DFT results

PBEsol ΔSCF on HSE06 geometries predicts that a Si atom (bonded to 4 O at 1.59 to 1.83 Å; 2.3 Å from the defect's centre; 2.2 Å into the amorphous SiO2 from the interface) at an O vacancy (charge +2; 3.1 Å into the amorphous SiO2 from the interface) in a stack of amorphous Al₂O₃ film on amorphous SiO₂ (remark: atoms' shifts narrowly missed their lab check; one small model of the interface; atoms move off their sites; the frozen core made Si's shifts 12% too large in test molecules) has a final-state contribution to the Si 2p core-level shift relative to the mean line inside defect-free amorphous SiO₂ of -0.15 eV.